Relaxed structures from a DFT study of these cases:
- GaCl3 adsorbed on a full inhibitor layer of (dimethylamino)trimethylsilane (bound by SiMe3(NMe2) + H* → SiC3H9* + C2H7N; 2.5 per nm²) on amorphous HfO2 with 6.7 OH per nm²
- the reaction GaCl3 → GaCl2* + Cl* at a full inhibitor layer of (dimethylamino)trimethylsilane (bound by SiMe3(NMe2) + H* → SiC3H9* + C2H7N; 2.5 per nm²) on amorphous HfO2 with 6.7 OH per nm²
- the reaction O-H* + GaCl3 → O-GaCl2* + HCl at a full inhibitor layer of (dimethylamino)trimethylsilane (bound by SiMe3(NMe2) + H* → SiC3H9* + C2H7N; 2.5 per nm²) on amorphous HfO2 with 6.7 OH per nm²
- the reaction O-[C3H9Si]* + GaCl3 → O-GaCl2* + [C3H9Si]Cl at a full inhibitor layer of (dimethylamino)trimethylsilane (bound by SiMe3(NMe2) + H* → SiC3H9* + C2H7N; 2.5 per nm²) on amorphous HfO2 with 6.7 OH per nm²
- GaCl3 adsorbed on a full inhibitor layer of (dimethylamino)trimethylsilane (bound by SiMe3(NMe2) + H* → SiC3H9* + C2H7N; 2.5 per nm²), less one molecule per cell, on amorphous HfO2 with 6.7 OH per nm²
- the reaction GaCl3 → GaCl2* + Cl* at a full inhibitor layer of (dimethylamino)trimethylsilane (bound by SiMe3(NMe2) + H* → SiC3H9* + C2H7N; 2.5 per nm²), less one molecule per cell, on amorphous HfO2 with 6.7 OH per nm²
- the reaction O-H* + GaCl3 → O-GaCl2* + HCl at a full inhibitor layer of (dimethylamino)trimethylsilane (bound by SiMe3(NMe2) + H* → SiC3H9* + C2H7N; 2.5 per nm²), less one molecule per cell, on amorphous HfO2 with 6.7 OH per nm²
- the reaction O-[C3H9Si]* + GaCl3 → O-GaCl2* + [C3H9Si]Cl at a full inhibitor layer of (dimethylamino)trimethylsilane (bound by SiMe3(NMe2) + H* → SiC3H9* + C2H7N; 2.5 per nm²), less one molecule per cell, on amorphous HfO2 with 6.7 OH per nm²

They can include metastable forms and reference structures, such as a clean host or a free molecule. Learned potentials proposed many of the starting structures, and made any amorphous part.

A slab (C9H38Hf28O63Si3), relaxed in r2SCAN+rVV10 with the first 49 atoms held:
141
Lattice="11.0452 0 0 -0.3012 10.8186 0 0 0 30" pbc="T T F"
H 3.936 6.808 6
O 4.147 7.473 6.655
H 0.503 1.544 7.021
H 2.618 3.776 7.005
O 1.034 0.885 7.479
O 1.971 3.436 7.627
H 6.892 8.544 7.691
O 1.544 9.102 7.87
O 9.528 8.735 8.066
Hf 3.057 7.979 8.209
H 4.377 10.627 8.22
O 2.018 6.307 8.3
O 4.565 9.685 8.312
O 6.901 8.257 8.61
Hf -0.088 9.996 8.559
O 10.165 4.413 8.75
Hf 2.333 1.742 8.914
O 4.261 1.958 8.916
Hf 1.026 4.792 8.981
H 6.879 6.044 8.958
O 9.872 0.572 9.287
O 6.962 5.309 9.578
O 7.571 2.533 9.751
Hf 8.725 8.243 9.782
O 1.72 0.124 9.932
Hf 5.617 9.168 10.042
O 1.548 3.061 10.13
Hf 8.717 4.309 10.109
O 3.958 7.954 10.117
Hf 5.618 2.347 10.356
O 9.403 6.454 10.389
O 10.53 9.066 10.431
O 5.564 0.263 10.567
Hf 8.797 1.012 10.78
O 7.66 9.826 10.836
O 0.983 5.385 10.872
O 5.046 4.194 10.951
O 6.887 7.56 10.973
O 9.74 2.813 11.216
Hf 6.206 5.764 11.69
O 1.466 8.172 11.661
Hf 0.733 10.249 11.7
Hf -0.152 6.857 11.828
Hf 0.517 3.438 11.92
O 7.726 4.499 11.956
O 4.279 2.079 12.061
O 6.846 1.814 12.203
Hf 3.387 7.977 12.179
O 5.192 9.052 12.168
O 9.961 0.181 12.264
O 0.993 1.492 12.349
O 4.172 6.122 12.346
Hf 5.175 0.304 12.643
O 10.288 5.045 12.597
O 2.785 10.195 12.567
Hf 4.037 3.958 12.81
O 9.404 8.103 12.798
Hf 7.379 8.695 12.753
O 2.068 4.003 13.154
O 6.738 6.892 13.469
O 6.707 10.463 13.493
Hf 7.49 3.144 13.582
O 5.809 4.311 13.587
O 0.44 9.914 13.733
O 0.383 6.883 13.921
Hf 10.777 1.069 13.994
O -0.067 3.162 14.205
O 2.995 8.108 14.244
O 8.85 1.739 14.311
O 4.497 0.022 14.555
Hf 10.236 5.16 14.582
O 8.295 4.694 14.829
Hf 10.137 8.61 14.752
Hf 2.249 10.082 14.759
O 6.483 1.886 14.939
O 3.864 2.803 14.854
H 5.763 4.862 14.928
O 7.934 8.763 14.86
O 1.544 1.241 15.082
Hf 1.862 3.344 15.11
O 3.215 5.235 15.131
Hf 7.89 0.149 15.169
Hf 7.443 6.663 15.373
Hf 1.899 6.828 15.381
O 9.611 10.533 15.398
O 9.48 6.842 15.624
O 0.761 5.044 15.816
Hf 4.844 1.455 15.932
O 5.861 5.299 15.854
O 0.988 8.645 15.87
O 3.376 0.001 16.683
O 6.653 0.217 16.848
Hf 4.18 4.862 16.895
O 6.753 7.485 17.027
O 2.539 3.454 17.168
O 2.922 6.593 17.215
H -0.012 1.636 17.262
H 2.74 0.152 17.388
O 5.106 2.957 17.45
H 10.371 3.284 17.407
H 6.118 7.01 17.58
H 6.007 3.047 17.779
C 10.951 2.51 17.916
H 8.328 8.773 17.939
H 3.033 7.131 18.002
H 7.639 4.139 18.104
H 9.127 10.358 18.099
Si 6.685 10.583 18.424
Si 1.58 3.115 18.488
O 5.009 5.672 18.545
C 8.334 9.713 18.49
H 8.236 5.708 18.597
H 5.081 8.696 18.6
H 10.378 2.199 18.796
H 0.911 5.444 18.924
H 4.319 10.253 18.939
H 7.948 1.981 18.99
C 7.725 4.812 18.963
C 5.22 9.655 19.098
H 1.992 0.763 19.238
H 3.473 1.734 19.331
C 7.206 1.317 19.442
C 2.392 1.751 19.487
C 1.405 4.663 19.506
H 8.588 9.495 19.532
H 6.281 1.876 19.581
H 8.381 4.332 19.694
Si 6.094 5.348 19.734
H 2.377 5.044 19.831
H 6.946 7.641 20.131
H 5.324 9.484 20.171
H 4.86 3.266 20.349
H 7.575 1.056 20.439
H 0.808 4.472 20.402
H 2.218 1.894 20.557
C 6.482 6.866 20.744
C 5.344 4.081 20.888
H 5.588 7.286 21.21
H 4.578 4.564 21.502
H 7.184 6.608 21.543
H 6.083 3.646 21.565

A slab (C9Cl3GaH38Hf28O63Si3), relaxed in r2SCAN+rVV10 with the first 49 atoms held:
145
Lattice="11.0452 0 0 -0.3012 10.8186 0 0 0 32.5" pbc="T T F"
H 3.936 6.808 6
O 4.147 7.473 6.655
H 0.503 1.544 7.021
H 2.618 3.776 7.005
O 1.034 0.885 7.479
O 1.971 3.436 7.627
H 6.892 8.544 7.691
O 1.544 9.102 7.869
O 9.528 8.735 8.066
Hf 3.057 7.979 8.209
H 4.377 10.627 8.22
O 2.018 6.307 8.3
O 4.565 9.685 8.312
O 6.901 8.257 8.61
Hf -0.088 9.996 8.559
O 10.165 4.413 8.75
Hf 2.333 1.742 8.914
O 4.261 1.958 8.916
Hf 1.026 4.792 8.981
H 6.879 6.044 8.958
O 9.872 0.572 9.287
O 6.962 5.309 9.578
O 7.571 2.533 9.751
Hf 8.725 8.243 9.782
O 1.72 0.124 9.932
Hf 5.617 9.168 10.042
O 1.548 3.061 10.13
Hf 8.717 4.309 10.109
O 3.958 7.954 10.117
Hf 5.618 2.347 10.356
O 9.403 6.454 10.389
O 10.53 9.066 10.431
O 5.564 0.263 10.567
Hf 8.797 1.012 10.78
O 7.66 9.826 10.836
O 0.983 5.385 10.872
O 5.046 4.194 10.951
O 6.887 7.56 10.973
O 9.74 2.813 11.216
Hf 6.206 5.764 11.69
O 1.466 8.172 11.661
Hf 0.733 10.249 11.7
Hf -0.152 6.857 11.828
Hf 0.517 3.438 11.92
O 7.726 4.499 11.956
O 4.279 2.079 12.061
O 6.846 1.814 12.203
Hf 3.387 7.977 12.179
O 5.192 9.052 12.168
O 9.977 0.203 12.215
O 1.003 1.502 12.327
O 4.159 6.121 12.352
O 10.288 5.051 12.592
O 2.797 10.19 12.563
Hf 5.196 0.305 12.675
Hf 4.022 3.943 12.814
O 9.387 8.079 12.834
Hf 7.368 8.712 12.781
O 2.053 4.047 13.172
O 6.685 6.89 13.425
Hf 7.426 3.131 13.601
O 5.778 4.346 13.639
O 6.71 10.435 13.638
O 0.443 9.875 13.703
Hf 10.739 1.101 13.935
O 0.322 6.859 13.97
O -0.074 3.189 14.169
O 2.971 8.092 14.251
O 8.818 1.833 14.446
O 4.46 0.064 14.561
Hf 10.265 5.113 14.574
O 8.276 4.816 14.741
Hf 2.229 10.092 14.726
O 3.81 2.793 14.757
Hf 10.135 8.62 14.772
H 5.571 5.113 14.927
O 7.892 8.579 14.904
O 1.51 1.233 15.007
O 6.424 1.885 14.952
O 9.509 10.494 15.011
Hf 1.872 3.325 15.119
O 3.186 5.239 15.223
Hf 7.411 6.61 15.273
Hf 7.844 0.23 15.365
Hf 1.874 6.834 15.403
O 0.759 5.021 15.84
O 5.701 5.61 15.822
O 9.53 6.808 15.889
O 0.945 8.648 15.867
Hf 4.751 1.488 15.979
O 3.266 0.008 16.638
H 10.573 2.724 16.625
O 6.336 0.349 16.953
Hf 4.132 4.946 16.993
H 0.251 1.196 17.166
O 5.27 3.177 17.243
O 2.636 3.341 17.215
H 2.628 0.12 17.349
O 2.809 6.637 17.286
H 6.212 3.337 17.38
O 7.332 7.066 17.368
C -0.014 2.209 17.471
Cl 8.698 10.126 17.516
Ga 9.122 6.651 17.748
H 6.643 6.627 17.908
Cl 8.869 4.503 18.075
H 2.77 7.184 18.074
H 10.235 2.109 18.213
Si 1.412 3.027 18.35
H 0.816 5.422 18.495
Si 6.353 0.193 18.633
O 5.042 5.738 18.598
H 5.647 8.582 18.746
H 4.191 1.544 18.789
H 7.44 2.413 19.027
H 3.641 10.629 19.069
C 4.631 0.642 19.216
C 1.064 4.633 19.201
Cl 10.326 7.645 19.178
C 6.232 9.298 19.329
H 1.841 0.753 19.362
H 7.261 8.956 19.364
H 8.525 1.097 19.473
C 7.486 1.419 19.476
C 1.749 1.785 19.703
H 1.945 4.953 19.764
H 0.24 4.539 19.91
Si 5.124 5.741 20.248
H 4.691 0.824 20.293
H 0.833 1.828 20.305
H 5.823 9.311 20.344
H 2.584 2.001 20.365
H 5.336 3.284 20.421
H 7.239 7.076 20.428
H 7.162 1.527 20.515
H 7.543 5.336 20.515
H 4.013 7.963 20.472
H 3.661 3.773 20.695
H 2.854 6.656 20.731
C 6.856 6.131 20.813
C 4.701 4.04 20.889
C 3.883 6.974 20.916
H 6.882 6.193 21.905
H 4.856 3.984 21.97
H 3.991 7.087 21.998

A slab (C9Cl3GaH38Hf28O63Si3), relaxed in r2SCAN+rVV10 with the first 49 atoms held:
145
Lattice="11.0452 0 0 -0.3012 10.8186 0 0 0 32.5" pbc="T T F"
H 3.936 6.808 6
O 4.147 7.473 6.655
H 0.503 1.544 7.021
H 2.618 3.776 7.005
O 1.034 0.885 7.479
O 1.971 3.436 7.627
H 6.892 8.544 7.691
O 1.544 9.102 7.869
O 9.528 8.735 8.066
Hf 3.057 7.979 8.209
H 4.377 10.627 8.22
O 2.018 6.307 8.3
O 4.565 9.685 8.312
O 6.901 8.257 8.61
Hf -0.088 9.996 8.559
O 10.165 4.413 8.75
Hf 2.333 1.742 8.914
O 4.261 1.958 8.916
Hf 1.026 4.792 8.981
H 6.879 6.044 8.958
O 9.872 0.572 9.287
O 6.962 5.309 9.578
O 7.571 2.533 9.751
Hf 8.725 8.243 9.782
O 1.72 0.124 9.932
Hf 5.617 9.168 10.042
O 1.548 3.061 10.13
Hf 8.717 4.309 10.109
O 3.958 7.954 10.117
Hf 5.618 2.347 10.356
O 9.403 6.454 10.389
O 10.53 9.066 10.431
O 5.564 0.263 10.567
Hf 8.797 1.012 10.78
O 7.66 9.826 10.836
O 0.983 5.385 10.872
O 5.046 4.194 10.951
O 6.887 7.56 10.973
O 9.74 2.813 11.216
Hf 6.206 5.764 11.69
O 1.466 8.172 11.661
Hf 0.733 10.249 11.7
Hf -0.152 6.857 11.828
Hf 0.517 3.438 11.92
O 7.726 4.499 11.956
O 4.279 2.079 12.061
O 6.846 1.814 12.203
Hf 3.387 7.977 12.179
O 5.192 9.052 12.168
O 9.975 0.201 12.216
O 1 1.502 12.329
O 4.162 6.122 12.353
O 10.286 5.05 12.59
O 2.796 10.189 12.557
Hf 5.193 0.303 12.672
Hf 4.024 3.944 12.818
O 9.386 8.079 12.83
Hf 7.367 8.715 12.782
O 2.054 4.046 13.171
O 6.689 6.891 13.429
Hf 7.428 3.131 13.601
O 5.781 4.348 13.643
O 6.706 10.434 13.636
O 0.444 9.877 13.701
Hf 10.738 1.098 13.939
O 0.326 6.858 13.963
O -0.074 3.189 14.173
O 2.975 8.097 14.248
O 8.821 1.831 14.439
O 4.454 0.069 14.556
Hf 10.268 5.112 14.572
O 8.281 4.813 14.748
Hf 2.227 10.092 14.727
O 3.813 2.796 14.761
Hf 10.139 8.616 14.76
H 5.587 5.097 14.94
O 7.896 8.582 14.914
O 1.506 1.236 15.011
O 6.432 1.89 14.964
O 9.511 10.485 15.017
Hf 1.872 3.327 15.12
O 3.192 5.241 15.218
Hf 7.414 6.609 15.275
Hf 7.842 0.236 15.365
Hf 1.881 6.833 15.399
O 0.761 5.026 15.837
O 5.716 5.595 15.837
O 9.534 6.809 15.885
O 0.946 8.647 15.861
Hf 4.75 1.481 15.979
O 3.257 0.012 16.638
H 10.555 2.763 16.691
O 6.297 0.293 16.923
Hf 4.135 4.94 16.997
H 0.28 1.243 17.19
O 2.629 3.365 17.21
H 2.618 0.121 17.349
O 5.25 3.152 17.273
O 2.828 6.652 17.271
O 7.347 7.092 17.368
C -0.002 2.244 17.519
H 6.18 3.288 17.496
Cl 8.7 10.315 17.553
Ga 9.142 6.671 17.747
H 6.674 6.654 17.921
H 2.779 7.188 18.066
Cl 8.88 4.55 18.156
H 10.27 2.105 18.277
Si 1.425 3.08 18.371
H 8.015 2.04 18.535
H 0.79 5.469 18.474
Si 6.366 0.181 18.607
O 4.988 5.7 18.64
H 4.179 1.461 18.823
H 5.731 8.575 18.815
Cl 10.348 7.747 19.115
H 3.657 10.539 19.086
C 4.64 0.56 19.228
C 1.087 4.707 19.189
C 7.446 1.538 19.317
H 1.892 0.835 19.42
H 7.364 8.99 19.354
C 6.329 9.316 19.351
C 1.808 1.874 19.741
H 1.989 5.06 19.696
H 6.858 2.29 19.849
H 0.302 4.62 19.942
H 8.181 1.125 20.012
H 4.725 0.729 20.308
Si 5.047 5.797 20.286
H 0.919 1.929 20.38
H 2.67 2.113 20.359
H 7.231 7.026 20.382
H 4.038 8.084 20.388
H 5.961 9.348 20.381
H 4.937 3.322 20.49
H 7.439 5.285 20.612
H 2.817 6.839 20.678
C 6.794 6.137 20.84
C 3.856 7.122 20.868
C 4.526 4.168 21.046
H 3.441 4.052 21.08
H 6.818 6.289 21.922
H 3.949 7.274 21.947
H 4.891 4.095 22.073

A slab (C9Cl3GaH38Hf28O63Si3), relaxed in r2SCAN+rVV10 with the first 49 atoms held:
145
Lattice="11.0452 0 0 -0.3012 10.8186 0 0 0 32.5" pbc="T T F"
H 3.936 6.808 6
O 4.147 7.473 6.655
H 0.503 1.544 7.021
H 2.618 3.776 7.005
O 1.034 0.885 7.479
O 1.971 3.436 7.627
H 6.892 8.544 7.691
O 1.544 9.102 7.869
O 9.528 8.735 8.066
Hf 3.057 7.979 8.209
H 4.377 10.627 8.22
O 2.018 6.307 8.3
O 4.565 9.685 8.312
O 6.901 8.257 8.61
Hf -0.088 9.996 8.559
O 10.165 4.413 8.75
Hf 2.333 1.742 8.914
O 4.261 1.958 8.916
Hf 1.026 4.792 8.981
H 6.879 6.044 8.958
O 9.872 0.572 9.287
O 6.962 5.309 9.578
O 7.571 2.533 9.751
Hf 8.725 8.243 9.782
O 1.72 0.124 9.932
Hf 5.617 9.168 10.042
O 1.548 3.061 10.13
Hf 8.717 4.309 10.109
O 3.958 7.954 10.117
Hf 5.618 2.347 10.356
O 9.403 6.454 10.389
O 10.53 9.066 10.431
O 5.564 0.263 10.567
Hf 8.797 1.012 10.78
O 7.66 9.826 10.836
O 0.983 5.385 10.872
O 5.046 4.194 10.951
O 6.887 7.56 10.973
O 9.74 2.813 11.216
Hf 6.206 5.764 11.69
O 1.466 8.172 11.661
Hf 0.733 10.249 11.7
Hf -0.152 6.857 11.828
Hf 0.517 3.438 11.92
O 7.726 4.499 11.956
O 4.279 2.079 12.061
O 6.846 1.814 12.203
Hf 3.387 7.977 12.179
O 5.192 9.052 12.168
O 9.955 0.186 12.266
O 4.181 6.129 12.348
O 0.989 1.49 12.35
Hf 5.17 0.307 12.65
O 10.282 5.045 12.586
O 2.784 10.198 12.565
Hf 4.035 3.957 12.824
O 9.397 8.113 12.826
Hf 7.379 8.684 12.759
O 2.063 4.015 13.148
O 6.782 6.863 13.455
O 6.728 10.455 13.496
Hf 7.465 3.15 13.576
O 5.801 4.334 13.619
O 0.436 9.913 13.728
O 0.406 6.867 13.906
Hf 10.767 1.071 13.992
O -0.063 3.162 14.197
O 3.003 8.108 14.246
O 8.842 1.767 14.333
Hf 10.269 5.154 14.569
O 4.199 10.815 14.558
O 3.842 2.775 14.796
O 8.296 4.741 14.791
Hf 10.16 8.616 14.761
Hf 2.248 10.085 14.752
O 6.462 1.87 14.903
H 5.683 5.057 14.934
O 7.863 8.703 14.948
O 1.534 1.229 15.068
Hf 1.872 3.338 15.111
O 3.221 5.225 15.126
Hf 7.856 0.183 15.173
Hf 7.514 6.607 15.34
Hf 1.921 6.807 15.378
O 9.571 10.516 15.368
O 9.532 6.838 15.611
O 0.773 5.035 15.811
O 5.806 5.512 15.846
Hf 4.823 1.467 15.931
O 0.98 8.644 15.855
O 3.343 0.038 16.684
O 6.549 0.216 16.813
Hf 4.175 4.869 16.949
H 10.504 2.76 17.09
O 2.536 3.455 17.167
O 2.879 6.59 17.236
H 2.665 0.247 17.333
H 0.265 1.217 17.425
O 5.147 2.988 17.353
O 7.341 6.985 17.435
H 5.136 8.333 17.612
H 8.592 9.386 17.615
C 0.026 2.199 17.841
H 6.022 3.102 17.768
H 8.004 7.588 17.793
H 3.013 7.162 17.996
Si 6.378 10.361 18.342
Cl 7.952 4 18.415
Si 1.525 3.13 18.463
H 0.5 5.368 18.538
C 5.125 8.994 18.479
H 4.132 9.445 18.548
C 8.175 9.855 18.514
O 5.015 5.591 18.551
H 10.391 2.058 18.686
H 8.787 10.744 18.694
Ga 6.756 5.815 18.838
H 2.789 1.118 19.259
C 0.996 4.721 19.264
H 5.291 8.387 19.372
H 8.323 9.18 19.361
C 6.314 0.814 19.645
H 5.305 1.222 19.558
H 7.014 1.652 19.622
C 2.465 2.075 19.678
H 1.844 5.267 19.685
H 3.36 2.593 20.032
H 0.29 4.524 20.076
H 1.845 1.851 20.55
H 3.788 6.356 20.536
H 6.388 0.349 20.633
Cl 7.487 6.807 20.618
Cl 5.476 3.792 21.498
C 3.931 6.616 21.586
H 4.773 7.308 21.638
H 2.142 3.962 22.041
H 3.037 7.125 21.956
Si 4.267 5.094 22.599
C 2.693 4.169 22.96
H 2.895 3.218 23.456
H 2.045 4.762 23.611
H 6.156 5.971 23.906
C 5.202 5.501 24.153
H 5.406 4.607 24.744
H 4.631 6.197 24.772

A slab (C6Cl2GaH29Hf28O63Si2), relaxed in r2SCAN+rVV10 with the first 49 atoms held:
131
Lattice="11.0452 0 0 -0.3012 10.8186 0 0 0 32.5" pbc="T T F"
H 3.936 6.808 6
O 4.147 7.473 6.655
H 0.503 1.544 7.021
H 2.618 3.776 7.005
O 1.034 0.885 7.479
O 1.971 3.436 7.627
H 6.892 8.544 7.691
O 1.544 9.102 7.869
O 9.528 8.735 8.066
Hf 3.057 7.979 8.209
H 4.377 10.627 8.22
O 2.018 6.307 8.3
O 4.565 9.685 8.312
O 6.901 8.257 8.61
Hf -0.088 9.996 8.559
O 10.165 4.413 8.75
Hf 2.333 1.742 8.914
O 4.261 1.958 8.916
Hf 1.026 4.792 8.981
H 6.879 6.044 8.958
O 9.872 0.572 9.287
O 6.962 5.309 9.578
O 7.571 2.533 9.751
Hf 8.725 8.243 9.782
O 1.72 0.124 9.932
Hf 5.617 9.168 10.042
O 1.548 3.061 10.13
Hf 8.717 4.309 10.109
O 3.958 7.954 10.117
Hf 5.618 2.347 10.356
O 9.403 6.454 10.389
O 10.53 9.066 10.431
O 5.564 0.263 10.567
Hf 8.797 1.012 10.78
O 7.66 9.826 10.836
O 0.983 5.385 10.872
O 5.046 4.194 10.951
O 6.887 7.56 10.973
O 9.74 2.813 11.216
Hf 6.206 5.764 11.69
O 1.466 8.172 11.661
Hf 0.733 10.249 11.7
Hf -0.152 6.857 11.828
Hf 0.517 3.438 11.92
O 7.726 4.499 11.956
O 4.279 2.079 12.061
O 6.846 1.814 12.203
Hf 3.387 7.977 12.179
O 5.192 9.052 12.168
O 9.956 0.186 12.265
O 0.988 1.491 12.35
O 4.181 6.129 12.346
O 10.284 5.045 12.587
O 2.785 10.201 12.563
Hf 5.168 0.306 12.652
Hf 4.035 3.955 12.826
O 9.398 8.112 12.826
Hf 7.379 8.685 12.758
O 2.062 4.015 13.147
O 6.782 6.864 13.456
O 6.727 10.453 13.496
Hf 7.466 3.149 13.576
O 5.802 4.335 13.62
O 0.437 9.913 13.727
O 0.406 6.868 13.906
Hf 10.769 1.072 13.993
O -0.062 3.161 14.199
O 3.004 8.11 14.244
O 8.843 1.768 14.335
Hf 10.27 5.154 14.57
O 4.199 10.81 14.56
O 3.841 2.768 14.788
O 8.297 4.741 14.789
Hf 10.16 8.615 14.76
Hf 2.246 10.086 14.756
O 6.463 1.867 14.901
H 5.687 5.058 14.934
O 7.869 8.704 14.943
O 1.534 1.227 15.071
Hf 1.874 3.339 15.111
O 3.224 5.222 15.119
Hf 7.857 0.183 15.173
Hf 7.515 6.609 15.339
Hf 1.925 6.807 15.375
O 9.574 10.516 15.369
O 9.533 6.837 15.615
O 0.776 5.035 15.811
O 5.809 5.514 15.846
Hf 4.822 1.466 15.928
O 0.983 8.643 15.854
O 3.343 0.042 16.687
O 6.555 0.214 16.816
Hf 4.178 4.87 16.948
H 10.525 2.758 17.144
O 2.548 3.454 17.163
O 2.895 6.596 17.224
H 2.669 0.247 17.342
O 5.165 2.991 17.336
O 7.312 7.027 17.425
H 0.307 1.224 17.47
H 8.61 9.404 17.633
H 6.052 3.116 17.721
H 5.116 8.354 17.666
H 7.956 7.649 17.784
C 0.061 2.203 17.89
H 3.002 7.143 18.006
Cl 7.963 4.04 18.367
Si 6.384 10.38 18.354
Si 1.556 3.159 18.482
H 0.536 5.405 18.533
C 5.119 9.026 18.525
C 8.177 9.855 18.534
O 5.008 5.564 18.565
H 4.13 9.484 18.597
H 10.435 2.052 18.741
H 8.793 10.735 18.742
Ga 6.747 5.843 18.818
H 2.854 1.18 19.321
C 1.036 4.763 19.261
H 5.291 8.431 19.425
H 8.311 9.164 19.371
H 5.337 1.273 19.547
C 6.343 0.859 19.639
H 7.053 1.687 19.598
C 2.534 2.151 19.709
H 1.891 5.304 19.674
H 3.433 2.695 20.011
H 0.337 4.574 20.08
H 6.417 0.405 20.632
H 1.943 1.963 20.609
Cl 7.406 6.757 20.652

A slab (C6Cl3GaH30Hf28O63Si2), relaxed in r2SCAN+rVV10 with the first 49 atoms held:
133
Lattice="11.0452 0 0 -0.3012 10.8186 0 0 0 30" pbc="T T F"
H 3.936 6.808 6
O 4.147 7.473 6.655
H 0.503 1.544 7.021
H 2.618 3.776 7.005
O 1.034 0.885 7.479
O 1.971 3.436 7.627
H 6.892 8.544 7.691
O 1.544 9.102 7.87
O 9.528 8.735 8.066
Hf 3.057 7.979 8.209
H 4.377 10.627 8.22
O 2.018 6.307 8.3
O 4.565 9.685 8.312
O 6.901 8.257 8.61
Hf -0.088 9.996 8.559
O 10.165 4.413 8.75
Hf 2.333 1.742 8.914
O 4.261 1.958 8.916
Hf 1.026 4.792 8.981
H 6.879 6.044 8.958
O 9.872 0.572 9.287
O 6.962 5.309 9.578
O 7.571 2.533 9.751
Hf 8.725 8.243 9.782
O 1.72 0.124 9.932
Hf 5.617 9.168 10.042
O 1.548 3.061 10.13
Hf 8.717 4.309 10.109
O 3.958 7.954 10.117
Hf 5.618 2.347 10.356
O 9.403 6.454 10.389
O 10.53 9.066 10.431
O 5.564 0.263 10.567
Hf 8.797 1.012 10.78
O 7.66 9.826 10.836
O 0.983 5.385 10.872
O 5.046 4.194 10.951
O 6.887 7.56 10.973
O 9.74 2.813 11.216
Hf 6.206 5.764 11.69
O 1.466 8.172 11.661
Hf 0.733 10.249 11.7
Hf -0.152 6.857 11.828
Hf 0.517 3.438 11.92
O 7.726 4.499 11.956
O 4.279 2.079 12.061
O 6.846 1.814 12.203
Hf 3.387 7.977 12.179
O 5.192 9.052 12.168
O 9.966 0.191 12.245
O 1.002 1.495 12.344
O 4.186 6.128 12.356
O 2.783 10.183 12.544
Hf 5.18 0.307 12.641
O 10.277 5.051 12.587
Hf 4.035 3.953 12.822
O 9.391 8.113 12.831
Hf 7.377 8.689 12.768
O 2.063 4.028 13.147
O 6.784 6.862 13.472
O 6.723 10.455 13.529
Hf 7.462 3.14 13.593
O 5.799 4.333 13.623
O 0.442 9.9 13.719
O 0.39 6.875 13.917
Hf 10.758 1.078 13.967
O -0.073 3.169 14.178
O 2.994 8.106 14.247
O 8.833 1.763 14.348
O 4.452 0.038 14.518
Hf 10.25 5.157 14.568
Hf 2.233 10.078 14.744
O 3.834 2.802 14.803
O 8.281 4.733 14.824
Hf 10.153 8.609 14.772
O 6.465 1.88 14.949
H 5.701 5.01 14.938
O 7.857 8.703 14.95
O 1.522 1.234 15.072
Hf 1.856 3.33 15.094
O 3.215 5.237 15.142
Hf 7.866 0.158 15.22
O 9.586 10.517 15.262
Hf 7.488 6.635 15.365
Hf 1.905 6.82 15.386
O 9.5 6.828 15.63
O 0.768 5.045 15.801
Hf 4.795 1.436 15.927
O 5.806 5.459 15.863
O 0.972 8.636 15.865
O 6.41 0.187 16.736
O 3.063 10.782 16.669
Hf 4.146 4.846 16.919
H 10.793 1.873 17.002
O 2.513 3.435 17.158
O 2.938 6.598 17.234
H 10.245 3.551 17.286
H 2.77 0.055 17.42
O 5.128 2.977 17.367
O 7.087 7.138 17.426
H 5.978 10.39 17.476
C 10.769 2.698 17.72
H 6.02 3.066 17.719
H 6.348 6.605 17.802
Cl 8.845 9.924 17.938
H 3.013 7.135 18.027
Si 1.422 3.11 18.394
H 10.17 2.343 18.567
O 5.026 5.502 18.612
Ga 7.611 8.342 18.776
H 1.468 0.694 18.899
H 7.925 4.882 18.891
H 0.796 5.423 18.905
H 7.383 3.226 19.229
H 3.057 1.412 19.262
C 1.979 1.573 19.306
Cl 5.687 9.213 19.358
C 1.296 4.628 19.463
C 7.401 4.253 19.613
H 2.268 5.007 19.787
H 4.768 2.536 19.923
Si 5.665 4.864 20.004
Cl 8.758 7.359 20.298
H 1.707 1.623 20.363
H 0.703 4.427 20.359
H 8.016 4.23 20.516
C 4.725 3.37 20.622
H 3.678 3.576 20.852
H 6.095 7.057 21.164
C 5.586 6.12 21.373
H 5.196 3.039 21.553
H 4.538 6.351 21.589
H 6.024 5.701 22.283
